Computed values

| crystal | symmetry | case | theory | remark | result |
|---|---|---|---|---|---|
| Pb2ZrTiO6 | R3m | Re on Zr's site | r²SCAN with HSE06 band edges | a charge may not be stable | zero phonon line (electron capture at charge +3) 1.97 eV; relaxation energy (electron capture at charge +3) 0.72 eV; mean phonon energy (electron capture at charge +3) 78 meV; classical barrier to nonradiative capture (electron capture at charge +3) 0.54 eV; emission width at 300 K (electron capture at charge +3) 0.59 eV |
| alpha-GeSe | Pnma | interstitial Cu | r²SCAN+rVV10 with HSE06 band edges | a lower state may be missing | zero phonon line (hole capture at charge -1) 0.77 eV |
| Bi3SbTe6 | R-3m | point defect Ru_i, an ordered alloy | HSE06 | a lower state may be missing; a charge may not be stable; this method missed its lab check on levels | zero phonon line (hole capture at charge +1) 0.43 eV; relaxation energy (hole capture at charge +1) 0.13 eV; emission peak if radiative (hole capture at charge +1) 0.30 eV; emission width at 300 K (hole capture at charge +1) 0.19 eV |
| 2H-molybdenum ditelluride | P6_3/mmc | point defect Pb_Mo | HSE06 | - | zero phonon line (hole capture at charge -1) 0.63 eV; relaxation energy (hole capture at charge -1) 0.03 eV; emission peak if radiative (hole capture at charge -1) 0.60 eV; emission width at 300 K (hole capture at charge -1) 0.09 eV |